Simulation summary

Formula; System; Method; Remark; Hirshfeld moment of Sr [μB]; Net spin moment [μB]
one Sr atom on free-standing graphene with a divacancy whose 4 rim atoms each carry one H; at the transition state for passing through; r2SCAN+rVV10; the spin state depends on the k-mesh; 0.00; 0